First-principles data

r2SCAN predicts that SnGeSi5C5 in Cm, #8 (remark: doubtful: the cell and its end members may not have kept one structure) has a ΔH_mix relative to Ge2Si5C5 (Cm) and Sn2Si5C5 (Cm) of -29.67 meV per atom.